Calculated properties

DFT (r2SCAN) run on cuprous bromide (P6₃/mmc, hexagonal) finished: ΔE(VB1–VB2) = 0.00 eV
DFT (r2SCAN) run on Sr₃IO₆ (R3̄, rhombohedral) finished: ΔE(VB1–VB2) = 1.58 eV
r²SCAN+rVV10 run on Tl4O3 (P21/m) finished: ΔE(VB1–VB2) = 0.25 eV
DFT (r2SCAN) run on Ca₂LuSbO₆ (C2/m, monoclinic) finished: ΔE(VB1–VB2) = 0.07 eV
DFT (r2SCAN) run on NaRa4CuO4(CO3)2 (I-42m) finished: ΔE(VB1–VB2) = 0.19 eV
r²SCAN+rVV10 run on Tl₂CeBr₆ (R3̄, rhombohedral) finished: ΔE(VB1–VB2) = 0.02 eV
DFT (r2SCAN) run on La₆Ga₁₁NbO₂₈ (C2, monoclinic) finished: ΔE(VB1–VB2) = 0.00 eV
r²SCAN+rVV10 run on SrMg₂Sb₂ (P3̄m1, trigonal) finished: ΔE(VB1–VB2) = 0.00 eV
r²SCAN+rVV10 run on Cs₂GeSe₂S (C2/m, monoclinic) finished: ΔE(VB1–VB2) = 0.00 eV
r²SCAN+rVV10 run on CsKZnCl₄ (P2₁/m, monoclinic) finished: ΔE(VB1–VB2) = 0.00 eV
DFT (r2SCAN) run on KTl₃Be₂F₈ (P3̄m1, trigonal) finished: ΔE(VB1–VB2) = 0.00 eV
r²SCAN+rVV10 run on C₆H₅N₃O₃ (P2₁/c, monoclinic) finished: ΔE(VB1–VB2) = 0.00 eV
DFT (r2SCAN) run on SbO(PO₄) (Fddd, orthorhombic) finished: ΔE(VB1–VB2) = 0.00 eV
DFT (r2SCAN) run on Bi₂CdO₂Se₂ (P4₂/nmc, tetragonal) finished: ΔE(VB1–VB2) = 0.00 eV
DFT (r2SCAN) run on RbC₂O₂ (C2/m, monoclinic) finished: ΔE(VB1–VB2) = 0.49 eV
r²SCAN+rVV10 run on Ba₄AsCl₅ (Immm, orthorhombic) finished: ΔE(VB1–VB2) = 0.10 eV
DFT (r2SCAN) run on SrRhAtO6 (P312) finished: ΔE(VB1–VB2) = 0.01 eV
r²SCAN+rVV10 run on BaZnSe₂ (P4₂/m, tetragonal) finished: ΔE(VB1–VB2) = 0.54 eV
r²SCAN+rVV10 run on diindium triselenide (I4₁md, tetragonal) finished: ΔE(VB1–VB2) = 0.00 eV
r²SCAN+rVV10 run on C₁₂H₆N₂O₄Pb (Pmn2₁, orthorhombic) finished: ΔE(VB1–VB2) = 0.10 eV
DFT (r2SCAN) run on Ca₂H₂(CN₂) (P3̄m1, trigonal) finished: ΔE(VB1–VB2) = 0.67 eV
r²SCAN+rVV10 run on CsCuS₃ (C2/c, monoclinic) finished: ΔE(VB1–VB2) = 0.39 eV
r²SCAN+rVV10 run on Al₂SeSBr₂ (Cm, monoclinic) finished: ΔE(VB1–VB2) = 0.06 eV
r²SCAN+rVV10 run on K₃Tm₂BiSe₆ (C2/m, monoclinic) finished: ΔE(VB1–VB2) = 0.09 eV
DFT (r2SCAN) run on K5InO4 (Pmmn) finished: ΔE(VB1–VB2) = 0.00 eV
DFT (r2SCAN) run on YTiSbO6 (P-31c) finished: ΔE(VB1–VB2) = 0.00 eV
DFT (r2SCAN) run on Mg2TiTa2N6 (C2/m) finished: ΔE(VB1–VB2) = 0.00 eV
r²SCAN+rVV10 run on IrSF (R3m, rhombohedral) finished: ΔE(VB1–VB2) = 1.96 eV
DFT (r2SCAN) run on Nd(IO3)3 (P21/c) finished: ΔE(VB1–VB2) = 0.00 eV
DFT (r2SCAN) run on lead diselenite (P2₁/c, monoclinic) finished: ΔE(VB1–VB2) = 0.00 eV
r²SCAN+rVV10 run on PaICl₆ (P1̄, triclinic) finished: ΔE(VB1–VB2) = 0.08 eV
DFT (r2SCAN) run on Na₃O(NO₂) (I4cm, tetragonal) finished: ΔE(VB1–VB2) = 0.00 eV